HISS gives B2Al2NAs2P in P1 a calculated bandgap energy of 1.06 eV.

DFT-HSE06 predicts that α-TiAu (+2.25% shear deformation between [110] and [001]) has a calculated bandgap energy of 0.00 eV.

HISS+SOC predicts that YSc2In2N5 in Imm2, No. 44 has a calculated bandgap energy of 2.87 eV.

vdW-DF-cx predicts that CuBiOTe in P4/nmm (-1.5% uniaxial strain along [100]) has a calculated bandgap energy of 0.00 eV. Experiment gives unstrained CuBiOTe (P4/nmm) a band gap of 0.4 eV (approximate value).

DFT-HSE06 gives TiSi2C3 in Pmm2, No. 25 a calculated bandgap energy of 2.07 eV.

evGW@r2SCAN predicts that Ruddlesden-Popper Ba2ZrO4 in I4/mmm, No. 139 has a calculated bandgap energy of 5.28 eV.

DFT-HSE06 gives BeCu2SnSeS3 in P1, No. 1 (under 5 GPa) a calculated bandgap energy of 1.83 eV.

DFT-r2SCAN predicts that ZnTeO4 in P2/c, No. 13 ((010) biaxial strain, ε = +2.4%) has a calculated bandgap energy of 1.35 eV.

DFT-HSE06 gives CdSO4 in Cmcm, No. 63 (lattice parameters set to CaSO4 values) a calculated bandgap energy of 4.97 eV.

DFT-HSE06 predicts that Y2ZrAl6 in P6/mmm, No. 191 has a calculated bandgap energy of 0.00 eV.

DFT-HSE06 gives Ni3Ag in Pm-3m, No. 221 a calculated bandgap energy of 0.00 eV.

DFT-HSE06 gives GaAl2BP4 in Pm, No. 6 a calculated bandgap energy of 1.63 eV.

DFT-PBEsol predicts that YScIn2N4 in R-3m has a calculated bandgap energy of 1.90 eV.

r2SCAN+rVV10 predicts that 1T-SnSe2 (ε_[0001] = +2%, uniaxial) has a calculated bandgap energy of 0.91 eV. Experiment gives unstrained SnSe2 (CdI2 type (C6), P-3m1) a band gap of 1.0 eV (indirect).

HSE12s gives TiAuZnGa in Pmmm a calculated bandgap energy of 0.00 eV.

DFT-HSE06 predicts that AuBiO4 in I-4, No. 82 has a calculated bandgap energy of 1.83 eV.

mBEEF predicts that Sr2ZnPbS4 in P2/m, No. 10 has a calculated bandgap energy of 2.31 eV.

evGW0@r2SCAN gives Ca2HgZnS4 in R3m a calculated bandgap energy of 2.18 eV.

DFT-r2SCAN gives Hf3V2CN4 in P3m1 (on the lattice of Nb3V2CN4) a calculated bandgap energy of 0.00 eV.

r2SCAN+SOC gives AgTlSe2 in C2/m a calculated bandgap energy of 0.00 eV. As measured, AgTlSe2 (phase not stated) has a band gap of 0.7 eV.

DFT-r2SCAN predicts that Hf2V3Ag in R-3m has a calculated bandgap energy of 0.00 eV.

DFT-r2SCAN gives Mg2RuInGa2 in C2/m, No. 12 a calculated bandgap energy of 0.00 eV.

WC gives YGe3 in Cmcm (-1% uniaxial strain along [010]) a calculated bandgap energy of 0.00 eV.

DFT-HSE06 predicts that SiSb2Se4 in R-3m, No. 166 (lattice parameters set to SiSb2Te4 values) (remark: doubtful: a control may not isolate what it is meant to, or may not be quite as described) has a calculated bandgap energy of 0.35 eV.

r2SCAN50 gives Sc2GaAlN4 in P4/mmm, No. 123 a calculated bandgap energy of 4.53 eV.

DFT-HSE06 predicts that RaS in Fm-3m has a calculated bandgap energy of 3.36 eV.

DFT (LDA) predicts that Hg4MgS4Te in Imm2, No. 44 has a calculated bandgap energy of 0.00 eV.

PBEsol+DMFT gives SrRuIrSe6 in P312 a calculated bandgap energy of 0.00 eV.

DFT-PBEsol predicts that Li7TaO6 in R3, No. 146 (-2.25% (11-20) biaxial strain, out-of-plane dimension fixed) has a calculated bandgap energy of 4.51 eV.

HSE12 gives m-ZrO2 a calculated bandgap energy of 5.71 eV. Experimentally, it has a band gap of 5.83 eV (monoclinic, direct).

r2SCANh predicts that RbBa2TaO5 in Immm, No. 71 ((010) biaxial strain, ε = +0.8%) has a calculated bandgap energy of 4.47 eV.

DFT-HSE06 predicts that Si3Se4 in Pbam, No. 55 (ε_[010] = -0.8%, uniaxial) has a calculated bandgap energy of 0.00 eV.